Simulation summary

## Ga2Al4PNAs4 [Cm], [001], [010] shear strain component = +3%
DFT-PBEsol results
lowest q = 0 optical phonon frequency ν_opt (minus sign if imaginary): 72.80 cm-1